Computed values

| Compound | Space group | Case | Method | Remark | Result |
|---|---|---|---|---|---|
| MnFe2Ni3 | P4/nmm | (101) surface, 9.9 Å film | PBEsol | - | mean distance to the nearest neighbour 2.427 Å; distance between the film's outermost nuclei 9.289 Å; shortest distance between two atoms 2.354 Å |
| BaRh2Ge2 | I4/mmm, no. 139 | (101) facet, thickness t = 11.8 Å | r²SCAN | - | mean distance to the nearest neighbour 2.612 Å; distance between the film's outermost nuclei 10.66 Å; shortest distance between two atoms 2.358 Å |
| Y2HfGa2 | - | film with its surfaces parallel to the (100) planes, ≈14-Å-thick layer with the outermost Ga substituted by Al, indices in the ordered crystal's lattice basis | PBEsol | - | mean distance to the nearest neighbour 2.778 Å; height between the outermost atoms 13.19 Å; distance from a replaced site to the nearest atom of the rest of the film 2.626 Å |
| TaW4Mo5 | P4/mmm, no. 123 | (110) facet, thickness t = 8.9 Å | r²SCAN | - | mean distance to the nearest neighbour 2.660 Å; distance between the film's outermost nuclei 6.679 Å; shortest distance between two atoms 2.628 Å |
| Sr4IrPd | C2/c, no. 15 | (001) facet, thickness t = 9.6 Å | r²SCAN | - | mean distance to the nearest neighbour 2.905 Å; distance between the film's outermost nuclei 8.694 Å; shortest distance between two atoms 2.534 Å |
| NaFeGe2O6 | C2/c, no. 15 | (001) facet, thickness t = 7.9 Å | r²SCAN | not the ground state | mean distance to the nearest neighbour 1.797 Å; distance between the film's outermost nuclei 7.836 Å; shortest distance between two atoms 1.668 Å |
| TiIrZn2 | P21/m | (010) surface, 8.5 Å film | r²SCAN | - | mean distance to the nearest neighbour 2.499 Å; distance between the film's outermost nuclei 6.763 Å; shortest distance between two atoms 2.428 Å |
| CsMgTlTe2 | C2/m, no. 12 | (010) facet, thickness t = 9.4 Å | PBEsol | - | mean distance to the nearest neighbour 3.001 Å; distance between the film's outermost nuclei 7.741 Å; shortest distance between two atoms 2.687 Å |
| Si4C | R-3m, no. 166 | (11-20) facet, thickness t = 7.0 Å | r²SCAN | - | mean distance to the nearest neighbour 2.047 Å; distance between the film's outermost nuclei 6.655 Å; shortest distance between two atoms 1.817 Å |
| RaI4 | P-1 | (100) surface, 17.4 Å film | PBEsol | - | mean distance to the nearest neighbour 3.117 Å; distance between the film's outermost nuclei 17.49 Å; shortest distance between two atoms 2.858 Å |
| CaHfV2O8 | I-4m2 | (100) surface, 3.5 Å film | HSE06 | - | mean distance to the nearest neighbour 1.779 Å; distance between the film's outermost nuclei 2.560 Å; shortest distance between two atoms 1.639 Å |
| Fe3Co | P4/nmm | (100) surface, 7.0 Å film | r²SCAN | - | mean distance to the nearest neighbour 2.417 Å; distance between the film's outermost nuclei 5.606 Å; shortest distance between two atoms 2.367 Å |
| Ta3Al2 | P4/mbm, no. 127 | (100) facet, thickness t = 10.4 Å | r²SCAN | - | mean distance to the nearest neighbour 2.607 Å; distance between the film's outermost nuclei 9.155 Å; shortest distance between two atoms 2.500 Å |
| PdAl3 | Pnma, no. 62 | (100) facet, thickness t = 6.7 Å | r²SCAN | - | mean distance to the nearest neighbour 2.498 Å; distance between the film's outermost nuclei 5.736 Å; shortest distance between two atoms 2.479 Å |
| Sc6IrSb2 | P-62m | (10-10) surface, 6.6 Å film | r²SCAN | - | mean distance to the nearest neighbour 2.772 Å; distance between the film's outermost nuclei 4.692 Å; shortest distance between two atoms 2.640 Å |
| rutile MgF2 | P42/mnm, no. 136 | (110) facet, thickness t = 9.8 Å | HSE06 | - | mean distance to the nearest neighbour 1.949 Å; distance between the film's outermost nuclei 9.112 Å; shortest distance between two atoms 1.896 Å |
| CuAl5 | - | film with its surfaces parallel to the (110) planes, parent-cubic {111} orientation, thickness of about 9 Å, with replacement of the outermost aluminum by magnesium | PBEsol | - | mean distance to the nearest neighbour 2.674 Å; height between the outermost atoms 7.478 Å; distance from a replaced site to the nearest atom of the rest of the film 2.724 Å |
| MoMn2B4 | Immm, no. 71 | (100) facet, thickness t = 4.5 Å | PBEsol | - | mean distance to the nearest neighbour 1.932 Å; distance between the film's outermost nuclei 3.032 Å; shortest distance between two atoms 1.725 Å |
| HfSeTe | P-3m1, no. 164 | 2D sheet, 5 ML | r2SCAN+D3(BJ) | - | mean distance to the nearest neighbour 2.735 Å; height between the outermost atoms 29.26 Å; mean spacing of the layers 6.495 Å |
| AuTe2Cl | Cm, no. 8 | (010) facet, thickness t = 6.0 Å | r²SCAN | - | mean distance to the nearest neighbour 2.562 Å; distance between the film's outermost nuclei 6.224 Å; shortest distance between two atoms 2.315 Å |
| Cu2ZnO3 | Pmmn, no. 59 | (100) facet, thickness t = 5.9 Å | r²SCAN | - | mean distance to the nearest neighbour 1.886 Å; distance between the film's outermost nuclei 4.041 Å; shortest distance between two atoms 1.828 Å |
| CrPt3 | P63/mmc, no. 194 | (0001) facet, thickness t = 6.7 Å | r²SCAN | - | mean distance to the nearest neighbour 2.725 Å; distance between the film's outermost nuclei 4.627 Å; shortest distance between two atoms 2.704 Å |
| In8Sn | I4/mmm | (001) surface, 7.5 Å film | r²SCAN | - | mean distance to the nearest neighbour 3.207 Å; distance between the film's outermost nuclei 5.065 Å; shortest distance between two atoms 3.140 Å |
| CsCNSe | Pnma, no. 62 | (010) facet, thickness t = 9.5 Å | r²SCAN | - | mean distance to the nearest neighbour 1.829 Å; distance between the film's outermost nuclei 6.495 Å; shortest distance between two atoms 1.181 Å |
| Ca4N2BrI | R-3m | (11-20) surface, 5.6 Å film | HSE06 | - | mean distance to the nearest neighbour 2.507 Å; distance between the film's outermost nuclei 4.973 Å; shortest distance between two atoms 2.176 Å |
| ZnIn2S4 | R3m, no. 160 | 2D sheet, 2 ML | r2SCAN+D3(BJ) | - | mean distance to the nearest neighbour 2.420 Å; height between the outermost atoms 21.87 Å; mean spacing of the layers 12.45 Å |
| UCuGa | P63/mmc, no. 194 | (11-20) facet, thickness t = 4.6 Å | PBEsol | - | mean distance to the nearest neighbour 2.675 Å; distance between the film's outermost nuclei 2.441 Å; shortest distance between two atoms 2.627 Å |
| AuSn | P4/mmm, no. 123 | (110) facet, thickness t = 19.5 Å | r²SCAN | - | mean distance to the nearest neighbour 2.968 Å; distance between the film's outermost nuclei 17.80 Å; shortest distance between two atoms 2.913 Å |
| LaSi | - | film with its surfaces parallel to the (001) planes, thickness ≈ 12 Å, Zr substituted for the outermost La | PBEsol | - | mean distance to the nearest neighbour 2.744 Å; height between the outermost atoms 9.845 Å; distance from a replaced site to the nearest atom of the rest of the film 2.752 Å |
| ordered Hg0.25Zn0.75Te | Cm, no. 8 | (010) facet, thickness t = 8.7 Å | HSE06 | - | mean distance to the nearest neighbour 2.635 Å; distance between the film's outermost nuclei 7.329 Å; shortest distance between two atoms 2.598 Å |
| SrMg2InSn | I4mm | (100) surface, 7.0 Å film | r²SCAN | - | mean distance to the nearest neighbour 2.981 Å; distance between the film's outermost nuclei 5.066 Å; shortest distance between two atoms 2.771 Å |
| PtB | P-3m1, no. 164 | (11-20) facet, thickness t = 4.6 Å | r²SCAN | - | mean distance to the nearest neighbour 1.983 Å; distance between the film's outermost nuclei 3.027 Å; shortest distance between two atoms 1.946 Å |